{"formula": "bare TiN(100)", "case": "reaction Ru(PhEt)(Et-chd) → Ru(PhEt)* + Et-chd* (Ru(PhEt)(Et-chd) = (1-ethyl-1,4-cyclohexadiene)(ethylbenzene)ruthenium) at a full inhibitor layer of butanethiol (bound by BuSH → C4H9S* + ½ H2; 5.6 per nm²), 1.78 nm² cell", "xc": "rev-vdW-DF2//r2SCAN+rVV10", "remark": "not checked against measurements; from a constrained structure, not a true saddle; its electronic state is in doubt; the inhibitors move aside, over an unknown barrier; the reference layer relaxed to a lower form", "apparent activation energy relative to the separated reactants [eV]": 8.41, "activation energy Ea referenced to the adsorbed state [eV]": 8.89, "increase in TS energy caused by the inhibitor, relative to the uninhibited surface, each at its best site [eV]": 8.02}
{"formula": "dried amorphous SiO2, with strained, exposed Si and 1.4 free OH per nm²", "case": "reaction BuSH → SBu* + H* (by S-H scission, opening one of the surface's Si-O bonds; BuSH = butanethiol), 1.45 nm² cell, gas at 10 Pa", "xc": "transition-state theory on rev-vdW-DF2//r2SCAN+rVV10", "remark": "this method missed its lab check on sticking probabilities; one patch of a glass that a learned potential made; the product can fall back, so it assumes a further step that takes 1 s; the slab has a lower form", "log₁₀ of the net reaction rate per surface site (s⁻¹) at 150 °C, side reactions ignored": 4.4, "log₁₀ of the net reaction rate per surface site (s⁻¹) at 250 °C, side reactions ignored": 2.4, "log₁₀ of the net reaction rate per surface site (s⁻¹) at 350 °C, side reactions ignored": -0.2, "log₁₀ of the net reaction rate per surface site (s⁻¹) at 450 °C, side reactions ignored": -2.1}
{"formula": "vanadium on W's site beside an adatom of H in free-standing monolayer 2H-WS2", "xc": "HSE06 hybrid DFT", "remark": "the same atoms are lower as another defect; a hybrid suits the metal reservoir poorly; a lower bound, as the guest's own compounds aren't counted; not checked against measurements", "neutral defect formation energy under W-rich conditions (V referenced to bcc V, H to H2 gas) [eV]": 0.20, "neutral defect formation energy under S-rich conditions (V referenced to bcc V, H to H2 gas) [eV]": -2.55}
{"formula": "amorphous WO3 with 4.1 OH per nm² (a model of tungsten's native oxide)", "case": "reaction O-H* + Ru(tmm)(CO)3 → O-Ru(CO)3(tmm·H)* (Ru(tmm)(CO)3 = tricarbonyl(trimethylenemethane)ruthenium), 1.46 nm² cell", "xc": "HSE06-D3(BJ)//r2SCAN+rVV10", "remark": "not checked against measurements; one patch of a glass that a learned potential made", "reaction energy with the products still adsorbed, referenced to the separated reactants [eV]": -1.07}
{"formula": "Ir(111), with a quarter layer of O in fcc hollows (2×2)", "case": "F atom (bonded to Ir of the surface; one of 2 alike) of reacted SF4 (split into F2OS (with O from the slab, on Ir) and 2 × F (on Ir)), coverage 0.98 per nm²", "xc": "RPBE ΔSCF on r2SCAN+rVV10 geometries", "remark": "its lab check passed, but had no case like this; other products may be lower", "fluorine 1s electron binding energy below the Fermi level after calibration against a single experimental peak [eV]": 681.95}
{"formula": "conversion of H2O* + O* into 2 OH* on the Ru(0001) slab", "xc": "RPBE//rev-vdW-DF2", "activation energy Ea (reference: reactants adsorbed separately) [eV]": 0.57}
{"formula": "NH3 adsorbate on NH2/NH-terminated β-Si3N4(0001) (6.0 NH2 nm⁻², 6.0 NH nm⁻²)", "case": "associative (non-dissociative) adsorption at 0.67 nm⁻²", "xc": "r2SCAN+rVV10", "adsorbate charge state from Bader charge analysis (net charge, electron gain negative) [e]": -0.01, "vacuum-level change caused by the adsorbate [eV]": 0.07}
{"formula": "missing O atom near the interface of a Si4O5N2 film on Si(001)", "case": "0.3 Å into the amorphous Si4O5N2 from interface 1, total charge 0, reaction: Si-Si + H2O → Si-OH + H-Si", "xc": "RPBE", "remark": "one path at one site in one model; an end point may not be fully relaxed; the path dips below its start; not checked against measurements", "initial-state energy, EIS, with the lone neutral site and H2O in the gas phase as the energy zero [eV]": 1.71}
{"formula": "SiHCH3 adsorbate on the Co/Si-terminated CoSi2(110) facet", "xc": "rev-vdW-DF2", "shortest adsorbate-to-substrate Si–Co bond distance [angstrom]": 2.25, "shortest Si(adsorbate)–Si(surface) bond length [angstrom]": 2.44, "shortest adsorbate-to-substrate H–Co bond distance [angstrom]": 1.60, "d_C–H of the adsorbed species [angstrom]": 1.10, "d_C–Si of the adsorbed species [angstrom]": 1.88, "d_Si–H of the adsorbed species [angstrom]": 1.76}
{"formula": "gaseous PCl5", "case": "name: phosphorus pentachloride", "xc": "ωB97X-D3(BJ)", "P Hirshfeld charge [e]": 0.32, "lowest Cl Hirshfeld atomic charge [e]": -0.14, "highest q_Hirshfeld among the Cl atoms [e]": -0.01}
{"formula": "the reaction SiH4* + Cl* → SiH3* + HCl* on Rh(111) precovered with 4.0 Cl per nm²", "case": "1.01 nm² cell", "xc": "optB88-vdW//rev-vdW-DF2", "remark": "not checked against measurements; an adsorbed state may be short-lived; it may split as it lands", "ΔE of reaction with adsorbates at infinite separation [eV]": -0.53}
{"formula": "amorphous Al2O3 surface with an OH density of 7.2 nm⁻²", "case": "H2 adsorbed on a full inhibitor layer of (diethylamino)trimethylsilane (bound by SiMe3(NEt2) + H* → SiC3H9* + C4H11N; 2.7 per nm²), in-plane cell area 1.11 nm²", "xc": "transition-state theory on r2SCAN+rVV10", "remark": "this method missed its lab check on layers' densities and losses; one patch of a glass that a learned potential made; the slab has a lower form", "log10(k_des/s⁻¹) for molecular desorption at 350 °C": 13.1, "log10(k_des/s⁻¹) for molecular desorption at 450 °C": 13.0}
{"formula": "zircon-type ZrSiO4", "case": "vacancy–vacancy defect pair (Vac_O–Vac_Si), most stable geometry for each charge state", "xc": "HSE06 hybrid DFT", "remark": "not checked against measurements", "lowest diagonal component of the elastic dipole tensor in its principal axes, for charge state -2 and a Fermi level at the valence band edge (positive if it swells the crystal) [eV]": 4.9, "P2 (principal elastic dipole components ordered P1 ≤ P2 ≤ P3, positive = expansive), q = -2, EF = E_VBM [eV]": 7.8, "largest principal value of the elastic dipole tensor in charge state -2 with the Fermi level at the VBM (positive for lattice expansion) [eV]": 16.8}
{"formula": "NiSi", "sg": "Pnma", "case": "suspended (001)-oriented film, 0.56 nm in thickness,, 8-atomic-layer slab, Si-terminated on both sides, unrelaxed spacing of 0.59 Å to the subsurface Ni layer", "xc": "r2SCAN meta-GGA", "remark": "a slightly lower magnetic state may exist", "N(EF) [states/(eV atom)]": 0.605}
{"formula": "gas-phase dissociative electron attachment e⁻ + SiCl3(NHtBu) → SiCl3⁻ + NHtBu", "xc": "PBE0-D3(BJ)//ωB97X-D3(BJ)", "remark": "not checked against measurements", "minimum energy thermochemically required for the reaction at 0 K [eV]": 1.48}
{"formula": "free-standing fluorite-type CeO2 (Fm-3m) nanosheet with (100) faces and 2 cation layers", "case": "unpassivated", "xc": "r2SCAN+rVV10", "remark": "not checked against measurements; it may have no barrier to the lower form; only metastable; the k-mesh can miss a band edge", "IE (higher-E_vac face) [eV]": 6.49, "IP (surface with the lower vacuum level) [eV]": 6.45, "EA (higher-vacuum-level surface) [eV]": 4.43, "electron affinity χ at the face with the lower vacuum level [eV]": 4.40, "calculated bandgap energy (counting any surface states) [eV]": 2.05}
{"formula": "In-Ga-O in the amorphous phase (In:Ga at. ratio 2:1)", "case": "In atom (with a share of the trapped electrons; neighbours O at 2.19, 2.25, 2.27, 2.31 and 2.34 Å; nearest metal In at 2.97 Å; 4.12 Å from the defect) at interstitial H (charge -1; as a hydroxyl; nearest metals In at 2.4 Å, In at 2.6 Å, In at 2.7 Å, In at 2.8 Å and Ga at 3.1 Å)", "xc": "r2SCAN meta-GGA", "remark": "not checked against measurements; a learned potential made the glass; metals trap two of the electrons, and in HSE06 such forms are almost never as stable as charge +1; without the cell's charged background, about 0.2 eV higher per unit of positive charge; with the core hole its sign may differ", "In 1s binding energy shift in the initial-state approximation, relative to the In mean in the pristine film [eV]": 0.48, "initial-state In 1s core-level binding energy shift relative to the same atom in the defect-free structure [eV]": 0.36}
{"formula": "interstitial O2 molecule in amorphous In-Ga-Zn oxide (In:Ga:Zn = 5:1:3)", "case": "adjacent to a void, where the charge 0 state is a triplet O2 molecule with no metal bound to either O", "xc": "DD-PBE0", "remark": "a learned potential made the glass; not checked against measurements, and a related check on crystals missed; one site in one model", "E_CBM - E(0/2-) [eV]": 0.23, "E_CBM - E(0/-) [eV]": 0.43, "E_CBM - E(-/2-) [eV]": 0.03}
{"formula": "C", "sg": "Fd-3m", "case": "chlorine at a substitutional site, charge state +2, 1 unpaired electron, free-carrier scattering neglected, defect concentration 1 × 10²⁰ cm⁻³", "xc": "PBEsol (partly with r2SCAN force constants) + T-matrix and Boltzmann transport", "remark": "the same calculation in r2SCAN missed its lab check on dopants that give free carriers; leaves out scattering by the defect's spin or reorientation; from a small supercell, whose images affect the defect strongly; the force constants are rough", "lattice thermal conductivity κL at room temperature in the mass-only approximation for defect scattering [W/m-K]": 893, "LTC at room temperature with the defect modelled solely by changes in interatomic force constants [W/m-K]": 526}
{"formula": "one hafnium atom incorporated on the nickel sublattice of NiAl at 2.1 Å below the Al/Ni-terminated (110) face", "xc": "r2SCAN+rVV10 on rescaled rev-vdW-DF2 geometries", "remark": "the same calculation in rev-vdW-DF2 missed its lab check on pure metals", "formation energy of substitutional Hf on the Ni site, referenced to solid Hf and ferromagnetic solid Ni [eV]": 2.07, "seg. energy (ref. like site at depth 4.2 Å, negative favors this site) [eV]": -0.64}
{"formula": "Cu2O", "sg": "Pn-3m", "case": "indium atom occupying a copper lattice site", "xc": "r2SCAN meta-GGA", "distance between In and its nearest neighbor O in the +2 charge state [angstrom]": 2.12, "off-center distance of the In dopant, charge state +2 [angstrom]": 0.01, "distance between In and its nearest neighbor O in the +1 charge state [angstrom]": 2.21, "off-center distance of the In dopant, charge state +1 [angstrom]": 0.02, "distance between In and its nearest neighbor O in the 0 charge state [angstrom]": 2.28, "off-center distance of the In dopant, charge state 0 [angstrom]": 0.41}
{"formula": "gaseous NbOBr2", "case": "name: dibromooxoniobium", "xc": "ωB97M-V//ωB97X-D3(BJ)", "contribution of niobium 4d atomic orbitals to the molecular orbital that loses an electron on vertical ionization [%]": 71, "contribution of niobium 5s atomic orbitals to the molecular orbital that loses an electron on vertical ionization [%]": 16, "contribution of bromine 4p atomic orbitals to the molecular orbital that loses an electron on vertical ionization [%]": 6, "proportion of the orbital losing an electron on vertical ionization that is not described by the free atoms' occupied shells [%]": 5, "RMS radius of the orbital vacated by vertical ionization [angstrom]": 1.4}
{"formula": "pristine Mo(110)", "case": "C atom (bonded to 3 H and Al, and to Mo of the surface) of intact adsorbed AlMe2(OiPr), surface coverage 0.89 nm⁻²", "xc": "r2SCAN+rVV10", "remark": "at best metastable, as a reacted form is lower", "shortest C–H bond length [angstrom]": 1.09, "longest C–H bond [angstrom]": 1.12, "bond distance R(C–Al) [angstrom]": 2.08, "interatomic distance of the C-Mo bond (adsorbate to substrate) [angstrom]": 2.42, "perpendicular height above the outermost heavy atom of the adsorbate-free substrate [angstrom]": 2.6}
{"formula": "bare W(110) surface", "case": "pentakis(dimethylamido)tantalum adsorbed, in-plane cell area 1.13 nm²", "xc": "r2SCAN+rVV10", "remark": "the adsorbed molecule has a nearly broken bond", "change in the cell's dipole moment on adsorption (positive if its positive end points outward) [e Å]": 1.18, "adsorption-induced work function change [eV]": -1.89, "zero-point energy (ZPE) contribution to the adsorption energy [eV]": -0.04, "harmonic ΔS of adsorption at 250 °C and 1 bar [J/(mol K)]": -279}